Calculated properties

crystal	system	theory	mean length of the N-Cu bonds to the surface [Å]	mean length of the C-Cu bonds to the surface [Å]	mean Bader charge of a molecule's largest adsorbed fragment [e]	change in the cell's dipole moment from the uninhibited surface (positive if its positive end points outward) [e Å]
clean Cu(110)	full inhibitor layer of aniline (bound by aniline → C6H6N* + ½ H2), 1.08 nm² slab cell, inhibitor loading 3.7 molecules/nm²	r2SCAN+rVV10	1.98	2.29	-0.53	0.37